We ran r2SCAN with spin–orbit coupling on ordered Cd0.5Zn0.5Te (P-4m2) and found that its intrinsic carrier concentration ni at T = 600 K is 1.3e+14 cm^-3 and its intrinsic carrier concentration ni at T = 900 K is 1.2e+16 cm^-3.
We ran r2SCAN with spin–orbit coupling on AsS2 (C2) and found that its intrinsic carrier concentration ni at T = 900 K is 1.8e+15 cm^-3.
When BaAg2SnSe4 (I222) is calculated with r2SCAN with spin–orbit coupling (remark: The undoped crystal's own electrons and holes change the coefficient by 10 μV/K or more up to 10¹⁸ per cm³ at 600 K and up to 10¹⁹ at 900 K, and the second set's often at heavier doping and lower temperature too. Those values hang on the gap, and on giving electrons and holes the same relaxation time. r2SCAN usually makes a gap too narrow. HSE06 gives these bands a gap of 0.88 eV), the intrinsic carrier concentration ni at T = 300 K is 1.4e+15 cm^-3, the intrinsic carrier concentration ni at T = 600 K is 2.5e+17 cm^-3 and the intrinsic carrier concentration ni at T = 900 K is 2.3e+18 cm^-3.
We ran HSE06 with spin–orbit coupling on In6Ba4O13 (Iba2) and found that its intrinsic carrier concentration ni at T = 900 K is 1.3e+15 cm^-3.
When α-titanium nitride bromide is calculated with HSE06 with spin–orbit coupling, the intrinsic carrier concentration ni at T = 900 K is 3.9e+15 cm^-3.
We ran r2SCAN with spin–orbit coupling on Cu3AsS4 (I-42m) (remark: The undoped crystal's own electrons and holes change the coefficient by 10 μV/K or more up to 10²⁰ per cm³ at 300 K, up to 10²⁰ at 600 K and up to 10²¹ at 900 K, and the second set's often at heavier doping and lower temperature too. Those values hang on the overlap, and on giving electrons and holes the same relaxation time. r2SCAN can close a real gap. HSE06 gives these bands a gap of 0.72 eV) and found that its intrinsic carrier concentration ni at T = 300 K is 2.1e+19 cm^-3, its intrinsic carrier concentration ni at T = 600 K is 7.4e+19 cm^-3 and its intrinsic carrier concentration ni at T = 900 K is 1.7e+20 cm^-3.
We ran HSE06 with spin–orbit coupling on rock-salt hafnium carbide (Fm-3m) and found that its intrinsic carrier concentration ni at T = 300 K is 1.2e+21 cm^-3, its intrinsic carrier concentration ni at T = 600 K is 1.2e+21 cm^-3 and its intrinsic carrier concentration ni at T = 900 K is 1.2e+21 cm^-3.
We ran r2SCAN with spin–orbit coupling on ScBiS3 (P21/m) (remark: The undoped crystal's own electrons and holes change the coefficient by 10 μV/K or more up to 10¹⁸ per cm³ at 900 K, and the second set's often at heavier doping and lower temperature too. Those values hang on the gap, and on giving electrons and holes the same relaxation time. r2SCAN usually makes a gap too narrow. HSE06 gives these bands a gap of 1.39 eV) and found that its intrinsic carrier concentration ni at T = 600 K is 4.2e+15 cm^-3 and its intrinsic carrier concentration ni at T = 900 K is 2.4e+17 cm^-3.
When ZrRu2Si (Fm-3m) is calculated with r2SCAN with spin–orbit coupling (remark: The undoped crystal's own electrons and holes change the coefficient by 10 μV/K or more up to 10¹⁹ per cm³ at 600 K and up to 10¹⁹ at 900 K, and the second set's often at heavier doping and lower temperature too. Those values hang on the gap, and on giving electrons and holes the same relaxation time. HSE06 gives these bands a gap of 0.89 eV), the intrinsic carrier concentration ni at T = 300 K is 2.2e+16 cm^-3, the intrinsic carrier concentration ni at T = 600 K is 2.4e+18 cm^-3 and the intrinsic carrier concentration ni at T = 900 K is 1.5e+19 cm^-3.
We ran HSE06 with spin–orbit coupling on titanium monosulfide (P-6m2) and found that its intrinsic carrier concentration ni at T = 300 K is 3.2e+20 cm^-3, its intrinsic carrier concentration ni at T = 600 K is 3.8e+20 cm^-3 and its intrinsic carrier concentration ni at T = 900 K is 4.8e+20 cm^-3.
When Zn2Ba3As4 (C2/m) is calculated with r2SCAN with spin–orbit coupling (remark: The undoped crystal's own electrons and holes change the coefficient by 10 μV/K or more up to 10²⁰ per cm³ at 300 K, up to 10²⁰ at 600 K and up to 10²⁰ at 900 K, and the second set's often at heavier doping and lower temperature too. Those values, of which some even have their sign reversed, hang on the overlap, and on giving electrons and holes the same relaxation time. r2SCAN can close a real gap. HSE06 gives these bands no gap), the intrinsic carrier concentration ni at T = 300 K is 6.4e+19 cm^-3, the intrinsic carrier concentration ni at T = 600 K is 1.2e+20 cm^-3 and the intrinsic carrier concentration ni at T = 900 K is 1.7e+20 cm^-3.
When Cu3CsO2 (P-3m1) is calculated with r2SCAN with spin–orbit coupling, the intrinsic carrier concentration ni at T = 900 K is 6.8e+15 cm^-3.
When LaPS (Pnma) is calculated with HSE06 with spin–orbit coupling, the intrinsic carrier concentration ni at T = 600 K is 6.5e+16 cm^-3 and the intrinsic carrier concentration ni at T = 900 K is 1.2e+18 cm^-3.
When half-Heusler IrNbGe is calculated with HSE06 with spin–orbit coupling, the intrinsic carrier concentration ni at T = 900 K is 5.9e+16 cm^-3.
We ran r2SCAN with spin–orbit coupling on RbBa4Sb3O (I4/mcm) (remark: The undoped crystal's own electrons and holes change the coefficient by 10 μV/K or more up to 10¹⁸ per cm³ at 900 K, and the second set's often at heavier doping and lower temperature too. Those values hang on the gap, and on giving electrons and holes the same relaxation time. r2SCAN usually makes a gap too narrow. HSE06 gives these bands a gap of 1.51 eV) and found that its intrinsic carrier concentration ni at T = 600 K is 6e+15 cm^-3 and its intrinsic carrier concentration ni at T = 900 K is 4.5e+17 cm^-3.
We ran HSE06 with spin–orbit coupling on ordered Ba0.25Sr0.75BiO3 (P1) and found that its intrinsic carrier concentration ni at T = 600 K is 6.2e+15 cm^-3 and its intrinsic carrier concentration ni at T = 900 K is 2.7e+17 cm^-3.